{"formula": "bare zinc-blende ZnS(110)", "case": "N atom (bonded to 2 C, and to Zn of the surface) of intact adsorbed pyridine, adsorbed at a surface density of 0.82 × 10¹⁴ per cm²", "xc": "r2SCAN ΔSCF on r2SCAN+rVV10 geometries", "remark": "not checked against measurements", "initial-state part of the N 1s shift (relative to N bonded to 2 C in gaseous pyridine) [eV]": 2.39}
{"formula": "Si3N4/Al0.25Ga0.75N stack with interfaces on the polar Al0.25Ga0.75N faces", "case": "N atom (bonded to 1 H at 1.02 Å and 2 Si at 1.75 to 1.81 Å; 2.7 Å from the defect's centre; 2.2 Å into the amorphous Si3N4 from the interface at the N face (000-1) of Al0.25Ga0.75N) at an N vacancy (charge 0; spin moment 1 μB; 3.7 Å into the amorphous Si3N4 from the interface at the N face (000-1) of Al0.25Ga0.75N) in a stack", "xc": "PBEsol ΔSCF on HSE06 geometries", "remark": "atoms' shifts narrowly missed their lab check; one small model of the interface; the carrier is trapped on other atoms nearby; includes this model's interface dipole", "initial-state part of the N 1s shift (relative to the mean line inside the Al0.25Ga0.75N without the defect) [eV]": -0.05, "final-state (screening) part of the N 1s shift (relative to the mean line inside the Al0.25Ga0.75N without the defect) [eV]": 0.55}
{"formula": "clean (100) surface of TiN", "case": "N atom (bonded to 2 C and Si, and to Ti of the surface) of intact adsorbed SiH3(NMe2), adsorbed at a surface density of 0.86 × 10¹⁴ per cm²", "xc": "r2SCAN ΔSCF on r2SCAN+rVV10 geometries", "remark": "not checked against measurements", "initial-state part of the N 1s shift (relative to N bonded to 2 C and Si in gaseous SiH3(NMe2), after adding the adsorbate-free surface's work function) [eV]": 0.65}
{"formula": "epitaxial Al0.25Ga0.75N on GaN(0001) with no misfit strain relaxation", "case": "N atom (bonded to 4 Ga at 1.94 to 1.96 Å; 3.2 Å from the defect's centre; 4.2 Å into the GaN from the interface at the Ga face (0001) of GaN) at an N vacancy (charge 0; spin moment 1 μB; 4.2 Å into the GaN from the interface at the Ga face (0001) of GaN) in a stack", "xc": "PBEsol ΔSCF on HSE06 geometries", "remark": "atoms' shifts narrowly missed their lab check; one small model of the interface; the alloy is an ordered stand-in", "initial-state part of the N 1s shift (relative to the mean line inside the GaN without the defect) [eV]": 0.04, "final-state (screening) part of the N 1s shift (relative to the mean line inside the GaN without the defect) [eV]": -0.15}
{"formula": "bare α-Al2O3(0001)", "case": "N atom (bonded to H, and to O and Al of the surface; donating an H bond to O) of intact adsorbed NH, coverage 0.73 per nm²", "xc": "r2SCAN ΔSCF on r2SCAN+rVV10 geometries", "remark": "not checked against measurements", "initial-state part of the N 1s shift (relative to N bonded to 3 H in gaseous NH3) [eV]": 0.80}
{"formula": "bare cubic TaN(100), distorted", "case": "N atom (bonded to 2 C and Zr) of intact adsorbed Zr(NEtMe)4, coverage 0.65 per nm²", "xc": "r2SCAN ΔSCF on r2SCAN+rVV10 geometries", "remark": "not checked against measurements; the thin slab distorts; the surface is metastable, as it has a lower form; the slab is probably too thin, so it may be 0.4 eV off", "initial-state part of the N 1s shift (relative to N bonded to 2 C and Zr in gaseous Zr(NEtMe)4, after adding the adsorbate-free surface's work function) [eV]": 0.89}